Simulation summary

* GeCSi6 (Cm): SCAN (remark: doubtful: it includes the strain energy of another functional's geometry) ΔE_mix vs. Cm GeSi₃ and Cm CSi₃ 130.8 meV atom⁻¹